DFT results

With GGA-PBE, we obtain for Nb6CP5 in P2/m, monoclinic (remark: doubtful: it includes the strain energy of another functional's geometry) a ΔH_f of -0.6 eV atom⁻¹.

With GGA-PBEsol, we obtain for LaLuSc2O6 in R32, rhombohedral a conduction-band effective mass of 0.66 mₑ.

With PET-OMAD-S (machine-learned potential), we obtain for ZrTiVN in P-6m2 (-1% biaxial strain in the (0001) plane) an energy difference ΔE with respect to the unstrained lattice of 2.846 meV atom⁻¹ and a mean biaxial stress (tension positive) of -3.287 GPa.

With DFT-LDA, we obtain for Ge5SiN8 in I-4, tetragonal a static k value of 11.

With rev-vdW-DF2, we obtain for ZrTaNb2N4 in P-6m2, hexagonal a volume of 11 Å^3/atom.

Calculations on Na2Nb2O3S3 in R3, rhombohedral with r2SCAN+D3(BJ) (remark: doubtful: it includes the strain energy of another functional's geometry) yield a ΔH_f of -1.8 eV atom⁻¹.

With GGA-PBEsol, we obtain for LiScZn4Ge4 in P4mm, tetragonal a ρ of 5.675 g/cm3, a mean nearest-neighbour (NN) spacing of 2.545 angstrom, a lattice constant a of 4.051 angstrom, a unit cell dimension c of 10.77 angstrom and a ⟨d_NN⟩ (Sc site, 16-fold coordination) of 3.218 angstrom.

Calculations on ZrGe2SiO8 in C2, monoclinic (biaxial ε_∥ = +3%, (001) plane) with GGA-PBEsol yield a d_max from Ge to its first coordination shell of 1.750 angstrom and a perpendicular strain ε_⊥ along the (001) normal of 0.405 %.

With HSE06@PBE, we obtain for B6N5P in Cm, monoclinic a calculated smallest direct gap of 3.119 eV.

Calculations on a sheet of B2PN (+1.6% uniaxial strain along a shortest lattice vector, other dimensions held) with GGA-PBEsol yield an E_vac − E_VBM of 5.1 eV.

Calculations on Co6HfZr2Si6 in C2/m, monoclinic (-1.5% strain applied along the [100] axis) with GGA-PBE yield a volume of 13 Å^3/atom.

With DFT-LDA, we obtain for Hf2Ti3SiCN3 in Imm2 (at 6 GPa) a density of electronic states g(E) within roughly 0.2 eV on either side of the Fermi level of 0.397 states/eV per atom.

With GGA-PBE, we obtain for Pt2NiGe2 in Amm2 (+0.5% uniaxial strain along [100]) a volume of 16 Å^3/atom.

With HSE06@PBE, we obtain for gamma-Mg2GeO4 (biaxial ε_∥ = +1%, (110) plane) a calculated bandgap of 5.0 eV. Measurements on Mg2GeO4 (spinel, Fd-3m) find an optical gap of 5.1 eV (film, spectroscopic ellipsometry).

With SevenNet-0 (machine-learned potential), we obtain for In6P3AsSb2 in Pm, monoclinic a ΔH_f of -0.2 eV atom⁻¹.

With GGA-PBEsol, we obtain for LuAg2 in I4/mmm, tetragonal a (ρλ)_ab of 15.04 10⁻¹⁶ Ω m² and a ρλ along the c-axis of 16.94 10⁻¹⁶ Ω m².